First-principles data

Q: What does PBEsol give for Ni at the Σ11 (113)[1-10] symmetric tilt grain boundary in fcc Cu (one solute atom per 0.85 nm²) (remark: the same calculation in r2SCAN missed its lab check)?
A: The solute binding energy at the most stable site relative to a substitutional site in bulk Cu, negative if bound is 0.02 eV.